Crystal, Symmetry, Case, Theory, Remark, Result
bare molybdenum(110), -, "tris(dimethylamino)(methyl)silane adsorbed, surface cell area 1.12 nm²", transition-state theory on r2SCAN+rVV10, -, Arrhenius activation energy of molecular desorption at 250 °C 1.68 eV; base-10 logarithm of the Arrhenius A factor for non-dissociative desorption in s⁻¹ at 250 °C 21.7; base-10 logarithm of the rate constant for desorption of the intact molecule in s⁻¹ at 150 °C 1.7; base-10 logarithm of the rate constant for desorption of the intact molecule in s⁻¹ at 250 °C 5.5; base-10 logarithm of the rate constant for desorption of the intact molecule in s⁻¹ at 350 °C 8.1; base-10 logarithm of the rate constant for desorption of the intact molecule in s⁻¹ at 450 °C 10.0
OH-terminated amorphous Al2O3 (7.2 OH nm⁻²), -, "reaction Ru(tmm)(CO)3 → Ru(tmm)(CO)2* + CO (Ru(tmm)(CO)3 = tricarbonyl(trimethylenemethane)ruthenium) at a full inhibitor layer of acetylacetone (enol) (bound by Hacac + OH* → C5H7O2* + H2O; 3.6 per nm²), supercell area 1.11 nm², p_gas = 10 Pa", transition-state theory on optB88-vdW//r2SCAN+rVV10, "not checked against measurements; a higher saddle may lie on the way; a surface atom is drawn up, over an unknown barrier; an unconfirmed saddle; one patch of a glass that a learned potential made; the slab has a lower form; with estimated vibrations", "log10 of the site-normalised net rate (s⁻¹) at 150 °C, parallel reactions not considered -23.0; log10 of the site-normalised net rate (s⁻¹) at 250 °C, parallel reactions not considered -18.6; log10 of the site-normalised net rate (s⁻¹) at 350 °C, parallel reactions not considered -15.7"
β-Si3N4(0001) with 6.0 NH2 and 6.0 NH per nm², -, "etch step (*N)2SiF2 + MeOH(g) → (*N)SiF2(OCH3) + *NH (MeOH breaking the Si-N back bond; once the site has reacted with 1 HF; the site also has a dative bond to *NH2), 1.50 nm² cell", HSE06-D3(BJ)//r2SCAN+rVV10, not checked against measurements; other bonds change too, E_rxn (product minus isolated reactants) -0.97 eV; net energy change from non-interacting reactants to product at the preferred site among those tested -0.97 eV
Si2ON2, Cmc21, interstitial Li, DD-RSH-CAM, -, nearest-neighbor Li-O distance (charge state +1) 2.28 Å
clean InN (10-10), -, "reaction Ge (adatom) + In (top layer) → Ge (top layer) + In (adatom) (incorporation of an adatom), 1.61 nm² supercell", RPBE//r2SCAN+rVV10, not checked against measurements; includes a rearrangement of the surface, ΔE of incorporation (negative = energetically favorable) -1.12 eV
*CH2CHO → *CH2CO + *H over Ru(0001), -, -, rev-vdW-DF2, -, "C-H bond length in the transition state (breaking bond) 1.54 Å; imaginary frequency of the transition state (magnitude, rigid slab) 706 cm^-1; net Bader charge of the adsorbate at the transition state -0.62 e; zero-point energy contribution to the forward activation barrier -0.14 eV"
gas-phase reaction Ti(NMe2)3(OiPr) → Ti(NMe2)3(OH) + propene, -, -, transition-state theory on ωB97M-V//PBE0-D3(BJ), not checked against measurements, log10 of the high-pressure-limit unimolecular rate constant k∞ in s⁻¹ at 200 °C -16.0; log10 of the high-pressure-limit unimolecular rate constant k∞ in s⁻¹ at 300 °C -10.8; log10 of the high-pressure-limit unimolecular rate constant k∞ in s⁻¹ at 400 °C -7.2
cubic TiC, Fm-3m, "W diffusion via vacancies, on the Ti sublattice, in a pair with one Ti vacancy", PBEsol on r2SCAN geometries, "not checked against measurements; a lower, disordered structure isn't counted; a lower path may be missing; activation energies built on it missed their lab check", "3D migration barrier 5.63 eV; highest transition-state energy among the impurity hops, referenced to the ground-state impurity–vacancy complex 5.31 eV"
aqueous cleavage of the Ge-Cl bond of Ge(OH)3-Cl by H2O2 (keeping its O-O bond), -, "extra explicit waters: 3, etchant: 1 M, mechanism: associative", PBE0-D3(BJ)/SMD//B3LYP-D4, this method missed its lab check; the change with temperature is unreliable, log10 of the reaction rate per bond in 1/s from the Eyring equation at 80 °C with 1 M etchant 4.4
amorphous In-Ga-Zn oxide (In:Ga:Zn = 10:1:1), -, "In atom (bonded to 4 O; 2.97 Å from the defect) at interstitial H (charge -1; as a hydroxyl; nearest metals Zn at 2.5 Å, In at 2.6 Å, In at 2.6 Å, In at 3.0 Å and In at 3.3 Å)", HSE06 on r2SCAN geometries, "such values missed their lab check, which had only other elements; a learned potential made the glass; it may ionize in a larger cell; metals trap two of the electrons, and in HSE06 such forms are almost never as stable as charge +1", quadrupole coupling constant C_Q of ¹¹⁵In -278 MHz
"freestanding Hf0.5Zr0.5O2 membrane with (011) faces and 8 cation layers, derived from the polar oIII polymorph (Pca2_1)", -, "both faces modified, each with 3 × (2 F replacing one O) per 37 Å² cell, Hf and Zr occupying alternate planes, polar along c", r2SCAN+rVV10, not checked against measurements, "effective coordination number (ECN) in cation layer 1, counting from the positively polarised face 5.7; effective coordination number (ECN) in cation layer 2, counting from the positively polarised face 7.2; effective coordination number (ECN) in cation layer 3, counting from the positively polarised face 6.7; effective coordination number (ECN) in cation layer 4, counting from the positively polarised face 6.7; effective coordination number (ECN) in cation layer 5, counting from the positively polarised face 6.5; effective coordination number (ECN) in cation layer 6, counting from the positively polarised face 6.5"
rock salt ZnO with Ca on 4.17% of the cation sites, -, "stress-free, one quasi-random Zn46Ca2O48 cell", r2SCAN+rVV10, -, "Zn effective coordination number 6.0; d_mean(Zn), bond length 2.131 Å; Ca effective coordination number 6.0; d_mean(Ca), bond length 2.256 Å; O effective coordination number 5.9; d_mean(O), bond length 2.135 Å"
bare tungsten(110), -, "reaction Hf(NEtMe)4 → C12H31HfN4* + H* (by C-H scission; Hf(NEtMe)4 = tetrakis(ethylmethylamido)hafnium) at a full inhibitor layer of butanal (bound by butanal → C4H7O* + ½ H2; 4.0 per nm²), less one molecule per cell,, supercell area 1.48 nm², p_gas = 10 Pa", transition-state theory on optB88-vdW//r2SCAN+rVV10, not checked against measurements; with estimated vibrations, Arrhenius activation energy for reaction from the adsorbed state (250 °C) 0.68 eV; log10[k(250 °C)/s⁻¹] for the adsorbed precursor state reacting 2.8; log10 of the probability of reaction per gas-surface collision at 250 °C -5.7
gas-phase reaction [ZrEt4]2 → 2 ZrEt4, -, -, ωB97M(2)//PBE0-D3(BJ), not checked against measurements, dissociation enthalpy at 298 K 89.1 kJ/mol
amorphous ternary oxide containing indium and zinc in a mole ratio of 2 to 1, -, "In atom (bonded to 4 O; 2.19 Å from the defect) at an O vacancy (charge +2; the missing O was bonded to 3 In; nearest metals In at 2.2 Å, In at 2.2 Å, In at 2.8 Å, In at 3.3 Å and In at 3.6 Å)", HSE06 on r2SCAN geometries, "such values missed their lab check, which had only other elements; a learned potential made the glass; includes a lasting rearrangement of the glass", quadrupole coupling constant C_Q of ¹¹⁵In 384 MHz
Hf-O bond breaking by F⁻(aq) in HfO2 modeled as a Hf(OH)3-OHf(OH)3 cluster, -, "with 3 extra explicit water molecules and 1 M etchant, route where the new group first attaches to the metal", ωB97M-V/SMD//B3LYP-D4, "this method missed its lab check; includes the metal's uptake of water; the metal may hold too few waters; forms with a further bridge, which can be much lower, were left out", "relative electronic energy of the pre-reactive complex (separated reactants set to zero) -131.5 kJ/mol; ΔE_elec of TS1 (Hf-F formation) vs. separated reactants -100.6 kJ/mol; electronic energy change from separated reactants to the intermediate in which the metal has gained a ligand other than water and the bond is still intact -192.1 kJ/mol; ΔE(TS2, Hf–O cleavage) relative to separated reactants -139.3 kJ/mol; electronic energy change from the isolated reactants to the product complex -142.7 kJ/mol"
dissociation of gaseous IrI(CO)2 into IrI(CO) and CO, -, -, CCSD(T)//ωB97X-D3(BJ), "not checked against measurements; includes a large, rough spin-orbit shift; a ground state's spin is unsure", BDE at 0 K 2.56 eV
NbI* → Nb* + I* on Si-terminated NbSi2(10-12), -, -, RPBE//rev-vdW-DF2, -, activation barrier relative to the adsorbed reactant 0.96 eV
HfCl4 on amorphous HfO2 bearing 6.7 nm⁻² F, -, "adsorbed without dissociation, 0.84/nm²", RPA+rSE@PBEsol//r2SCAN+rVV10, "not checked against measurements; one small patch, and a learned potential made the glass; the surface is metastable, as it has a lower form; a bond of the surface opens", adsorption energy E_ads (negative = exothermic) -1.93 eV
amorphous In-Ga-Zn oxide (In:Ga:Zn = 1:3:2), -, "Ga atom (bonded to 4 O; 2.73 Å from the defect) at interstitial H (charge +1; as a hydroxyl; nearest metals Ga at 2.4 Å, Ga at 2.5 Å, Ga at 2.5 Å, Ga at 2.7 Å and In at 3.2 Å)", r2SCAN, such values missed their lab check; a learned potential made the glass, ⁷¹Ga NMR quadrupolar coupling parameter C_Q 18.4 MHz; ηQ 0.36
the gas-phase dissociative ionization e⁻ + GaMe2(nBu) → GaMe(nBu)⁺ + CH3 + 2 e⁻, -, -, PBE0-D3(BJ)//ωB97X-D3(BJ), not checked against measurements, 0 K thermochemical threshold energy 8.66 eV
HF-induced Si–H bond breaking in the SiGe model cluster Si(GeH3)2F–H in water, -, "extra explicit waters: 3, etchant: 1 M, mechanism: associative", r2SCAN-D4/SMD//B3LYP-D4, this method missed its lab check, Gibbs free energy barrier at 25 °C (largest rise from the reactants or any preceding minimum) 46.0 kJ/mol; log10 of the reaction rate per bond in 1/s from the Eyring equation at 25 °C with 1 M etchant 4.7
gaseous TaOBr, -, name: bromooxotantalum, ωB97M-V//ωB97X-D3(BJ), a ground state's spin is unsure, cation energy change on optimisation from the neutral molecule's geometry -0.26 eV; ΔE for anion relaxation from the neutral equilibrium structure -0.09 eV
amorphous In-Ga-Zn oxide (In:Ga:Zn = 4:1:1), -, "O atom (bonded to 4 In; 2.56 Å from the defect) at interstitial H (charge -1; as H on metal; nearest metals In at 1.8 Å, In at 1.9 Å, Zn at 3.1 Å, In at 3.3 Å and Ga at 3.3 Å)", r2SCAN, such values missed their lab check; a learned potential made the glass; usually not the lowest form at this charge, ¹⁷O NMR quadrupolar coupling parameter C_Q -2.52 MHz; ηQ 0.69
perovskite polymorph of BaSnO3, -, "(001) film at +1% biaxial strain, space group Fmmm, pseudocubic axes a ≤ b, single domain at 0 K and fixed strain", PBEsol, "not checked against measurements; its symmetry isn't settled; the gap is narrow, which makes responses unsure", through-thickness large-signal dielectric constant κ for a ±1 MV/cm field swing 20.4; P_ind normal to the film (E = 1 MV/cm) 1.71 μC/cm²; energy density ∫E dP on charging to 1 MV/cm along the surface normal 0.86 J/cm³
a-InGaZnO (In:Ga:Zn = 1:4:1), -, "O atom (bonded to 3 Ga at 1.88 to 2.02 Å), melt-quench model no. 1, without defects", HSE06 on r2SCAN geometries, such values missed their lab check; a learned potential made the glass, ¹⁷O NMR quadrupolar coupling parameter C_Q 4.69 MHz
Si, -, "pair made of a substitutional Pt atom and an interstitial H atom, charge 0, spin 1/2, about Cs symmetry, nucleus: Pt with 1 H at 1.62 Å and 4 Si at 2.37 to 2.38 Å, part of the defect and with the most spin", DD-PBE0 on HSE06 geometries, "transition-metal guests' couplings missed their lab check; much of the isotropic part may be the PAW potential's error; the orbital term is left out, and may be large", A_iso(¹⁹⁵Pt) -195 MHz
gas-phase cleavage of BH3(PH3)⁺ into BH3 and PH3 with charge retention on PH3, -, -, ωB97M-V//ωB97X-D3(BJ), not checked against measurements, dissociation energy at 0 K 1.25 eV
CH3C(C)C(CH)CH3* dissociation to CH3C(C)C(C)CH3* + H* over the Ru/Si-terminated CsCl-type RuSi(110) slab, -, -, RPBE//rev-vdW-DF2, -, activation barrier relative to the adsorbed reactant 0.41 eV
non-crystalline SiO2 carrying 4.1 Si-CH3 terminations per nm² of surface, -, "O atom (in C5H10O2; bonded to C, and to Si of the surface) of reacted tBuCOOH (turned into C6H13O2 (with CH3 from the slab, on Si)), θ = 0.69 nm⁻²", PBEsol ΔSCF on r2SCAN+rVV10 geometries, "its lab check passed, but had no case like this; one small patch, and a learned potential made the glass; other products may be lower", O 1s core-electron binding energy (CEBE) from the adsorbate-free substrate's vacuum level on a scale anchored to one measured line 536.84 eV; O 1s BE shift from the substrate signal -0.46 eV
aqueous Si–N bond cleavage in Si(NH2)2(OH)-N(SiH3)2 (Si3N4 cluster model) by H2O with the assistance of H3PO4, -, "extra explicit waters: 3, etchant: 1 M, mechanism: associative", r2SCAN-D4/SMD//B3LYP-D4, "this method missed its lab check; the change with temperature is unreliable; probably overstates the barrier, as another protonated group would leave first; ωB97M-V's Si-N barriers are far below those from measured etch rates", log10 of the reaction rate per bond in 1/s from the Eyring equation at 80 °C with 1 M etchant 4.4; log10 of the reaction rate per bond in 1/s from the Eyring equation at 160 °C with 1 M etchant 6.0
gaseous Ru(MeCp)(dmpd), -, "name: (2,4-dimethylpentadienyl)(methylcyclopentadienyl)ruthenium", ωB97X-D3(BJ), -, "Hirshfeld charge on Ru 0.34 e; net charge on the methylcyclopentadienyl ligand from Hirshfeld population analysis -0.10 e; Hirshfeld charge on the 2,4-dimethylpentadienyl ligand -0.23 e"